Computed values

Al2N2NbTi3 (P3m1) by r²SCAN => reflectance at 589 nm 44.75 %, refractive index at 589 nm 3.612, extinction coefficient at 589 nm 2.209, refractive index at 193 nm 1.715, extinction coefficient at 193 nm 2.593
Bi3MnSc5 (P63/mcm) by GGA-PBE => calculated gap between filled and empty bands at the mesh's k-points, which can be wider than the band gap (0 if under 0.1 eV) 0.00 eV
BiNi3Pd6Sn2 (P3m1) by r²SCAN => volume 15 Å³/atom
hexagonal ZnIn2S4 (P-3m1) by PBEsol+D3(BJ) (remark: doubtful: it includes the strain energy of another functional's geometry) => energy of formation -0.7 eV/atom
Cd12Ta (Im-3) by MACE-MPA-0 (machine-learned potential) => longitudinal speed of sound in a polycrystal 2.810 km/s, transverse speed of sound in a polycrystal 1.157 km/s, elastic Debye temperature 137.5 K
Al2AsP (Pmn21), under uniaxial strain of -1.2% in the [010] direction by GGA-PBEsol => lowest optical phonon at the zone centre (negative if imaginary) 63.97 cm⁻¹, mean electronic relative permittivity 8.985, long-wavelength refractive index (mean over directions) 2.998
Cs2I6Mn (Fm-3m) by r²SCAN => largest spin moment on one atom 3.745 μB
CoLa5Sn (P4/mmm) by PBEsol+DMFT => largest lasting moment of a d shell in the paramagnet 0.262 μB, largest instantaneous moment of a d shell 1.510 μB, mass enhancement of the quasiparticles 1.077
LiYbAu2P2 (P-3m1) by GGA-PBEsol => bulk modulus 61 GPa
V5Zr4 (I4/mmm), ferromagnetic by GGA-PBEsol => energy of formation 0.2 eV/atom
CuIn2YZn (I4mm) by LDA (remark: doubtful: it includes the strain energy of another functional's geometry) => energy of formation -0.3 eV/atom
CoPd6Ta (P-6m2), fixed TaNbPd6 cell by r²SCAN => mean distance to the nearest neighbour 2.737 Å, mean distance from the Co site to its 12 nearest neighbours 2.780 Å
Mg2Pb3Se5 (R-3m), -1% (11-20) biaxial strain by r²SCAN => energy relative to the unstrained cell 1.656 meV/atom, mean in-plane stress, positive in tension -1.013 GPa
Ti6RuTeSe (P-6) by PET-OMat-S (machine-learned potential) => bulk modulus 125 GPa
Ge2BiSbSe6 (Cm) by PET-MAD-S 1.6 (machine-learned potential) => shear modulus (Hill average) 15.87 GPa, Young's modulus (Hill average) 41.99 GPa, Poisson's ratio (Hill average) 0.323, longitudinal speed of sound in a polycrystal 3.129 km/s, transverse speed of sound in a polycrystal 1.600 km/s, elastic Debye temperature 181.4 K
Al4In2P3Sb3 (P3m1), -2% (0001) biaxial strain by HSE => calculated band gap 0.3 eV
GdP2Sc (R-3m) by MACE-MPA-0 (machine-learned potential) => energy of formation -1.5 eV/atom
F6PdTl2 (P-3m1) by DSH => calculated band gap 3.7 eV
MgSbAlTe4 (I-4) by rVV10 (remark: doubtful: the gap is so narrow that the bands may be crossed or inverted) => calculated band gap 0.0 eV
O6Ta2V (P42/mnm), (001) biaxial strain, ε_∥ = +3%, ε_⊥ = 0 by LDA (remark: not the ground state) => net moment 0.3 μB/atom
LaAg3Sb2 (P-3m1), +2.25% shear strain between [1-100] and [11-20] by GGA-PBEsol => energy relative to the unstrained cell 1.622 meV/atom, shear stress 1.001 GPa
AlGaTe2 (P4/nmm), -1% biaxial strain in the (001) plane by PET-OMat-S (machine-learned potential) => energy relative to the unstrained cell 1.162 meV/atom, mean in-plane stress, positive in tension -0.722 GPa
BiI6InNa2 (R3), +1% (0001) biaxial strain by HSE => volume 43 Å³/atom
Ir10NbZr (C2/m) by r²SCAN => bulk modulus 325 GPa